DFT results

Compound; Space group; System; Theory; Remark; Smallest-magnitude principal value of the ¹⁷O hyperfine tensor [MHz]; Intermediate-magnitude principal value of the ¹⁷O hyperfine tensor [MHz]; ¹⁷O principal hyperfine coupling constant (largest in magnitude) [MHz]; Core-polarization contribution to the ¹⁷O isotropic hyperfine coupling constant [MHz]
cubic yttrium sesquioxide; -; nitrogen-on-oxygen substitution neighboring a fluorine-on-oxygen substitution, charge +1, spin 1/2, about C1 symmetry, nucleus: O with 4 Y at 2.21 to 2.34 Å, 4.64 Å from the atom with the most spin; HSE06; -; -3.24; -3.27; -10.6; 1.98
monoclinic hafnium(IV) oxide; -; palladium-on-hafnium substitution, charge -1, spin 1/2, about C1 symmetry, nucleus: O with 2 Hf at 1.99 to 2.06 Å and 1 Pd at 2.22 Å, 2.22 Å from the atom with the most spin; HSE06; -; -72.2; -73.0; -135; 16.6
zircon (ZrSiO4); -; vacant oxygen site neighboring a lanthanum-on-zirconium substitution, charge +2, spin 1/2, about C1 symmetry, nucleus: O with 1 Si at 1.64 Å and 2 Zr at 2.13 to 2.28 Å, 2.7 Å from the atom with the most spin; HSE06; the defect's images may have set the spin's place; -2.80; -2.90; -9.95; 1.73
β-gallium sesquioxide; -; iron-on-gallium substitution neighboring an aluminum-on-gallium substitution, charge +1, spin 2, on the Ga site with 6 O at a mean 2.00 Å and the Ga site with 6 O at a mean 2.00 Å, about C1 symmetry, nucleus: O with 2 Ga at 1.87 to 1.99 Å, 1 Al at 1.97 Å and 1 Fe at 2.18 Å, 2.18 Å from the atom with the most spin; HSE06; the ground state is unsure; -7.95; -8.00; -20.3; 2.99
α-quartz silicon(IV) oxide; -; magnesium-on-silicon substitution neighboring a germanium-on-silicon substitution, charge -1, spin 1/2, about C1 symmetry, nucleus: O with 1 Ge at 1.74 Å and 1 Mg at 1.97 Å, with the most spin; HSE06; HSE06, which gave the structure, may spread the hole too far; 41.7; 43.3; -215; 73.2
hexagonal lanthanum sesquioxide; No. 164; cobalt-on-lanthanum substitution, charge 0, spin 2, about Cs symmetry, nucleus: O with 1 Co at 1.83 Å and 3 La at 2.54 to 2.61 Å, 1.83 Å from the atom with the most spin, mean of 2 alike; HSE06; -; -10.2; -11.6; -16.9; 9.24
alpha-aluminum(III) oxide; -; yttrium-on-aluminum substitution neighboring a calcium-on-aluminum substitution, charge 0, spin 1/2, about C1 symmetry, nucleus: O with 4 Al at 1.85 to 1.99 Å, 2.54 Å from the atom with the most spin; HSE06; -; 1.80; 1.85; -25.2; 7.30
monoclinic zirconium(IV) oxide; No. 14; vacant oxygen site neighboring a magnesium-on-zirconium substitution, charge -1, spin 1/2, on the O site with 3 Zr at a mean 2.09 Å, about C1 symmetry, nucleus: O with 4 Zr at 2.16 to 2.28 Å, 2.23 Å from the atom with the most spin; HSE06; -; -5.44; -5.52; -9.94; 0.84
HfSiO4; I41/amd; N on O's site next to Si on Hf's site, charge 0, spin 1/2, about Cs symmetry, nucleus: O with 1 Si at 1.59 Å and 1 Hf at 1.99 Å, 2.83 Å from the atom with the most spin, mean of 2 alike; HSE06; -; -0.36; -0.38; -5.04; 0.95
rutile GeO2; P42/mnm; Al on Ge's site next to a vacancy of O, charge 0, spin 1/2, about C2v symmetry, nucleus: O with 3 Ge at 1.87 to 1.93 Å, 1.87 Å from the atom with the most spin; HSE06; this charge is never the stable one; -147; -149; -197; 9.53
rutile titanium(IV) oxide; No. 136; manganese-on-titanium substitution, charge 0, spin 3/2, about D2h symmetry, nucleus: O with 1 Mn at 1.93 Å and 2 Ti at 1.94 to 1.99 Å, 1.93 Å from the atom with the most spin, mean of 2 alike; HSE06; -; -0.26; 1.36; 7.83; -0.78
ordered Hf0.5Zr0.5O2; No. 7; tungsten-on-hafnium substitution neighboring a lanthanum-on-zirconium substitution, polar orthorhombic phase, Hf and Zr in alternate (001) planes, charge -3, spin 1, about C1 symmetry, nucleus: O with 1 Hf at 2.06 Å, 1 W at 2.11 Å, 1 Zr at 2.12 Å and 1 La at 2.65 Å, 2.11 Å from the atom with the most spin; HSE06; -; -0.94; -1.24; 7.38; 1.81
wurtzite ZnO; P63mc; K on Zn's site, charge 0, spin 1/2, about Cs symmetry, nucleus: O with 3 Zn at 2.04 to 2.07 Å and 1 K at 2.39 Å, with the most spin; HSE06; -; 69.7; 69.8; -304; 107
MgO; Fm-3m; Pd on Mg's site, charge +1, spin 1/2, about D4h symmetry, nucleus: O with 5 Mg at 2.05 to 2.11 Å and 1 Pd at 2.21 Å, 2.21 Å from the atom with the most spin, mean of 2 alike; HSE06; -; -48.2; -48.2; -124; 20.6
h-BN; P63/mmc; O on N's site next to interstitial H, at the measured lattice, charge +1, spin 1/2, about Cs symmetry, nucleus: O with 3 B at 1.47 to 1.55 Å, part of the defect, 2.21 Å from the atom with the most spin; HSE06; -; -23.4; -23.7; -44.2; 5.09
rutile tin(IV) oxide; -; cobalt-on-tin substitution, charge -1, spin 2, about D2h symmetry, nucleus: O with 3 Sn at 2.06 to 2.07 Å, 4.65 Å from the atom with the most spin, mean of 2 alike; HSE06; -; -1.13; -1.18; -2.35; 0.26